r2SCAN+U run on MgCrO2 (C2/m) finished: net magnetic moment μ = 0.00 Bohr magnetons per atom
r2SCAN run on As3SmZn3 (P6_3/mmc) (remark: 4f moments left out) finished: net magnetic moment μ = 0.00 Bohr magnetons per atom
r2SCAN+D4 run on BrLuS (Pmmn) finished: net magnetic moment μ = 0.00 Bohr magnetons per atom
r2SCAN run on CoIn2Ni5 (Amm2) finished: net magnetic moment μ = 0.00 Bohr magnetons per atom
r2SCAN run on LiNbO5Si (Cc) finished: net magnetic moment μ = 0.00 Bohr magnetons per atom
r2SCAN run on AsCrFe (P-62m) finished: net magnetic moment μ = 0.38 Bohr magnetons per atom
r2SCAN+U run on CrO4V (P4_3) finished: net magnetic moment μ = 0.50 Bohr magnetons per atom
PBE run on PtSbSi (P2_13) finished: net magnetic moment μ = 0.00 Bohr magnetons per atom
r2SCAN run on Au4CsMn2Zn2 (C2/m) finished: net magnetic moment μ = 0.00 Bohr magnetons per atom
r2SCAN run on HgNb4 (R-3m) finished: net magnetic moment μ = 0.00 Bohr magnetons per atom
r2SCAN+U run on CoCrO3 (R3c) finished: net magnetic moment μ = 0.60 Bohr magnetons per atom
PBE run on Gd6S11 (P2) finished: net magnetic moment μ = 0.00 Bohr magnetons per atom
r2SCAN run on Os2NbIn (Fm-3m) finished: net magnetic moment μ = 0.00 Bohr magnetons per atom
r2SCAN run on AlCoLu (R-3m) finished: net magnetic moment μ = 0.00 Bohr magnetons per atom
r2SCAN run on Fe2H6N2O3 (R32) finished: net magnetic moment μ = 0.00 Bohr magnetons per atom
r2SCAN+rVV10 run on AlRbSi (C2/m) finished: net magnetic moment μ = 0.00 Bohr magnetons per atom